With RS-DDH+SOC, we obtain for orthorhombic TiLi₂K₂S₄ (C222) a theoretical Eg (direct) of 4.256 eV.
Calculations on Lu2Mn3NiSi4 (C222) with DFT (LDA) yield a theoretical band-gap energy of 0.0 eV.
With DFT-r2SCAN, we obtain for rhombohedral CeRb₂CsCl₆ (R3) a cell volume per atom of 40 Å3/atom.
Calculations on YSc3O8 (Cm) (-0.8% biaxial strain in the (010) plane) with DFT (LDA) yield a theoretical band-gap energy of 3.4 eV.